Calculated properties

Formula, System, Theory, Remark, Result
gas-phase reaction Mo(acac)3 → Mo(acac)2(CH3) + CH3C(O)CHCO, acac: acetylacetonate, PBE0-D3(BJ), not checked against measurements, reaction enthalpy at 298 K 307.9 kJ/mol; reaction entropy at 298 K and 1 bar 232 J/(mol K)
the gas-phase reaction Ru(tmm)(CO)2 + Si(OH)(NH2)3 → RuH(OSi(NH2)3)(tmm)(CO)2, second reactant: a molecular model of a silanol on nitride; surface modeled: silicon nitride; tmm: trimethylenemethane, PW6B95-D3(BJ)//ωB97X-D3(BJ), "not checked against measurements; the pair has a much lower bound form, so the molecule may stay on the site instead; the new group bends back onto the metal, which a surface may not allow; a species has a lower, rearranged form; a species is a high-lying triplet, not what would really form", reaction enthalpy at 298 K 103.5 kJ/mol
vapor-phase conversion of NbBr5 and Al(CH3)3 into Nb(CH3)Br4 and Al(CH3)2Br by exchange of ligands, -, PW6B95-D3(BJ)//ωB97X-D3(BJ), not checked against measurements, reaction enthalpy at 298 K -43.5 kJ/mol
gas-phase reaction PH3 + NH3 → PH2(NH2) + H2, -, CCSD(T)//PBE0-D3(BJ), not checked against measurements, reaction enthalpy at 298 K 41.0 kJ/mol